Computed values

We ran r²SCAN on an O atom (bonded to 2 In and 1 Zn at 2.00 to 2.05 Å) in amorphous In-Ga-Zn-O (In:Ga:Zn = 5:1:3) (pristine, quenched model 2) (remark: such values missed their lab check; a learned potential made the glass; the sign means little, as η is near 1) and found that its quadrupole coupling C_Q of ¹⁷O is -3.72 MHz and its field-gradient asymmetry η is 0.91.
We ran LAK on r2SCAN geometries on an O atom (bonded to 2 In and 1 Zn at 1.93 to 2.12 Å) in reduced-density amorphous InGaZnO4 (ρ = 4.75 g cm⁻³) (pristine, quenched model 4) (remark: such values missed their lab check; a learned potential made the glass) and found that its quadrupole coupling C_Q of ¹⁷O is 4.53 MHz.
We ran r²SCAN on an O atom (bonded to 2 In and 1 Ga; 3.82 Å from the defect) at interstitial H (charge -1; as a hydroxyl; nearest metals Ga at 2.4 Å, In at 2.6 Å, Ga at 2.6 Å, In at 3.0 Å and Zn at 3.1 Å) in amorphous In-Ga-Zn-O (In:Ga:Zn = 2:3:1) (remark: such values missed their lab check; a learned potential made the glass; metals trap two of the electrons, and in HSE06 such forms are almost never as stable as charge +1) and found that its quadrupole coupling C_Q of ¹⁷O is 4.75 MHz and its field-gradient asymmetry η is 0.36.
We ran r2SCAN with semicore states on an O atom (bonded to 1 In and 2 Ga at 1.85 to 2.05 Å) in amorphous In-Ga oxide (In:Ga = 1:1) (defect-free, quenched sample 1) (remark: such values missed their lab check; a learned potential made the glass) and found that its quadrupole coupling C_Q of ¹⁷O is 5.75 MHz.
We ran HSE06 on r2SCAN geometries on an O atom (bonded to 2 Ga and 1 Zn; 4.00 Å from the defect) at an O vacancy (charge +2; the missing O was bonded to 2 In and 2 Zn; nearest metals Zn at 1.7 Å, In at 2.6 Å, Ga at 3.0 Å, Zn at 3.1 Å and Zn at 3.2 Å) in amorphous In-Ga-Zn-O (In:Ga:Zn = 1:1:2) (remark: such values missed their lab check; a learned potential made the glass; includes a lasting rearrangement of the glass) and found that its quadrupole coupling C_Q of ¹⁷O is 5.74 MHz.
We ran r²SCAN on an O atom (bonded to 3 Ga; 2.69 Å from the defect) at interstitial H (charge -1; as H on metal; nearest metals Ga at 1.5 Å, Ga at 2.9 Å, Ga at 2.9 Å, Ga at 3.0 Å and Ga at 3.3 Å) in amorphous Ga2O3 (remark: such values missed their lab check; a learned potential made the glass; usually not the lowest form at this charge) and found that its quadrupole coupling C_Q of ¹⁷O is 6.31 MHz and its field-gradient asymmetry η is 0.26.
We ran LAK on r2SCAN geometries on an O atom (bonded to 3 In and 1 Ga; to 2 In and 1 Ga without the defect; 3.79 Å from the defect) at interstitial H (charge -1; as a hydroxyl; nearest metals In at 2.2 Å, Zn at 2.4 Å, Zn at 2.5 Å, In at 2.5 Å and In at 2.9 Å) in amorphous In-Ga-Zn-O (In:Ga:Zn = 5:1:6) (remark: such values missed their lab check; a learned potential made the glass; metals trap two of the electrons, and in HSE06 such forms are almost never as stable as charge +1; includes a lasting rearrangement of the glass) and found that its quadrupole coupling C_Q of ¹⁷O is -3.30 MHz.
When an O atom (bonded to 1 In and 3 Zn; 3.12 Å from the defect) (the higher in coupling of 2 such) at interstitial H (charge -1; as H on metal; nearest metals Zn at 1.6 Å, In at 2.1 Å, Ga at 2.7 Å, Zn at 2.8 Å and In at 3.2 Å) in amorphous In-Ga-Zn oxide (In:Ga:Zn = 2:1:1) is calculated with HSE06 on r2SCAN geometries (remark: such values missed their lab check; a learned potential made the glass; usually not the lowest form at this charge), the quadrupole coupling C_Q of ¹⁷O is 2.10 MHz.
We ran r2SCAN with semicore states on an O atom (bonded to 3 In at 2.05 to 2.12 Å) in amorphous In-Ga-Zn-O (In:Ga:Zn = 4:2:3) (pristine, quenched model 6) (remark: such values missed their lab check; a learned potential made the glass) and found that its quadrupole coupling C_Q of ¹⁷O is 6.22 MHz.
We ran LAK on r2SCAN geometries on an O atom (bonded to 2 In, 1 Ga and 1 Zn; 3.23 Å from the defect) at an O vacancy holding two H (charge +2; as one H on metal and a hydroxyl; the missing O was bonded to 2 In, 1 Ga and 1 Zn; nearest metals Ga at 1.7 Å, In at 2.2 Å, Zn at 2.6 Å, In at 2.7 Å and Ga at 3.7 Å) in amorphous In-Ga-Zn-O (In:Ga:Zn = 1:3:2) (remark: such values missed their lab check; a learned potential made the glass) and found that its quadrupole coupling C_Q of ¹⁷O is -2.61 MHz.
When an O atom (of a hydroxyl; neighbours Ga at 1.97 Å (which has 5 O), Ga at 2.03 Å (5 O); H at 0.976 Å; 0.98 Å from the defect) at interstitial H (charge +1; as a hydroxyl; nearest metals Ga at 2.5 Å, Ga at 2.5 Å, Ga at 2.7 Å, Ga at 2.7 Å and Ga at 2.8 Å) in amorphous In-Ga-Zn-O (In:Ga:Zn = 1:4:1) is calculated with r²SCAN (remark: such values missed their lab check; a learned potential made the glass), the quadrupole coupling C_Q of ¹⁷O is -5.98 MHz and the field-gradient asymmetry η is 0.50.
We ran HSE06 on r2SCAN geometries on an O atom (bonded to 1 In, 2 Ga and 1 Zn; 3.88 Å from the defect) at an O vacancy holding one H (charge -1; as H on metal; the missing O was bonded to 3 Ga; nearest metals Ga at 1.4 Å, Zn at 2.0 Å, Ga at 2.3 Å, Zn at 3.0 Å and Ga at 3.2 Å) in amorphous In-Ga-Zn-O (In:Ga:Zn = 1:2:1) (remark: such values missed their lab check; a learned potential made the glass; metals trap two of the electrons, and in HSE06 such forms are almost never as stable as charge +1) and found that its quadrupole coupling C_Q of ¹⁷O is 1.99 MHz.
We ran LAK on r2SCAN geometries on an O atom (bonded to 2 In, 1 Ga and 1 Zn; 2.51 Å from the defect) at interstitial H (charge -1; as H on metal; nearest metals In at 1.9 Å, In at 2.0 Å, Ga at 2.8 Å, Ga at 3.0 Å and In at 3.3 Å) in amorphous In-Ga-Zn-O (In:Ga:Zn = 2:2:1) (remark: such values missed their lab check; a learned potential made the glass; usually not the lowest form at this charge) and found that its quadrupole coupling C_Q of ¹⁷O is 2.17 MHz.